Simulation summary

r2SCAN run on V3C(021) surface (Cmcm) finished: work function φ = 4.34 eV
r2SCAN run on Zr2MnFe3 (R-3m), (21-31) surface finished: work function φ = 3.56 eV
r2SCAN run on Mg3GaN(310) surface (Pm-3m) finished: work function φ = 3.57 eV
r2SCAN run on Mg6Ni(101) surface (P-1), ISPIN = 1 finished: work function φ = 3.85 eV
r2SCAN run on Ti3Ni4As4(121) surface (Immm) finished: work function φ = 4.48 eV
r2SCAN run on CrB-type NiB(130) surface, ISPIN = 1 finished: work function φ = 5.32 eV
r2SCAN run on FeCo(01-15) surface (R-3m) finished: work function φ = 4.43 eV
r2SCAN run on RhCu8(110) surface (I4/mmm) finished: work function φ = 4.56 eV
r2SCAN run on CaNi4As3(100) surface (Pnma), ISPIN = 1 finished: work function φ = 4.61 eV
r2SCAN run on Fe2Co3Al (Cmmm), (100) surface finished: work function φ = 4.89 eV
r2SCAN run on Nb3Al2 (I4/mmm), (110) surface finished: work function φ = 4.75 eV
r2SCAN run on fct CoPt(201) surface finished: work function φ = 4.79 eV
r2SCAN run on MnCoAs(210) surface (Pnma) finished: work function φ = 4.42 eV
r2SCAN run on Gd3Co2Ge4(100) surface (C2/m) finished: work function φ = 2.85 eV
r2SCAN run on Ti2Sn(0001) surface (P6_3/mmc) finished: work function φ = 3.51 eV
r2SCAN run on CoAlGe(101) surface (Pnma) finished: work function φ = 4.23 eV